First-principles data

formula; symmetry; case; method; remark; result
YSc2InN4; Pmm2, #25; +2.4% equibiaxial strain in (001), other strain components zero; HSEsol; -; theoretical direct band gap 1.749 eV
Fe4Ni; I4/mmm, #139; -; r²SCAN; -; "mean density of states in a window of roughly ±0.2 eV centred on E_F 0.710 states/eV per atom; spin polarization around the Fermi energy -62.58 %; highest spin moment of any atom 2.809 μ_B"
Al3PAs2; Cmc21, #36; -; optB86b-vdW; doubtful: it includes the strain energy of another functional's geometry; formation energy from the elements -0.54 eV/atom
La4N2Se3; Pnnm, #58; -; SevenNet-l3i5 (machine-learned potential); -; "G_VRH 27.00 GPa; isotropic Young's modulus in the Voigt–Reuss–Hill (VRH) scheme 70.52 GPa; Poisson's ratio (Hill) 0.306; longitudinal wave speed c_L in a polycrystal 4.099 km/s; isotropic aggregate V_S 2.167 km/s; Debye temperature derived from elastic moduli 242.4 K"
MoSi2C3; Imm2, #44; [100] axis strained uniaxially by -1.5%; LDA; -; mean density of states in a window of roughly ±0.2 eV centred on E_F 0.417 states/eV per atom
WCu; P4/nmm, #129; -; r²SCAN; -; "mean density of states in a window of roughly ±0.2 eV centred on E_F 0.497 states/eV per atom; mean carrier speed at the Fermi energy 4.456 10⁵ m/s"
GeSi7; R3m, #160; (0001)-plane biaxial strain: +1.6%; GGA-PBEsol; -; "hole eff. mass (directional harmonic avg.) 0.209 m₀; strain energy per atom 6.681 meV per atom; direction-averaged in-plane stress σ_ip (positive for tension) 3.206 GPa"
KBiHf2O6; Pmm2, #25; -; GGA-PBE; -; m_e* 1.32 m₀
K2CaC2O6; R-3m; +4.5% uniaxial strain along [1-100], other dimensions held; PBEsol+D3; -; "hole eff. mass (directional harmonic avg.) 2.333 m₀; strain energy per atom 9.690 meV per atom; uniaxial normal stress (compression negative) 4.927 GPa"
Pb2ZrVS6; P-3m1; -; SevenNet-l3i5 (machine-learned potential); -; cell volume per atom 24.3 A^3/atom
HfZrTiN3; P3m1, #156; (0001)-plane biaxial strain: +1.5%; WC; -; mean density of states in a window of roughly ±0.2 eV centred on E_F 0.336 states/eV per atom
Fe5BiO8; R-3m, #166; -; r²SCAN; -; highest spin moment of any atom 3.930 μ_B
Al2PAs; R3m; at 4 GPa; GGA-PBE; -; hole eff. mass (directional harmonic avg.) 0.293 m₀
Al4As3Sb; Cm, #8; (010)-plane biaxial strain: -0.5%; SevenNet-l3i5+D3(BJ) (machine-learned potential); -; cell volume per atom 24.4 A^3/atom
SnSi3O8; C2/m; C2/m order; r²SCAN; -; relative energy E_rel (reference: P2/m ordering) -8.485 meV per atom
VTaCSi; R3m, #160; -; GGA-PBE; -; cell volume per atom 13.0 A^3/atom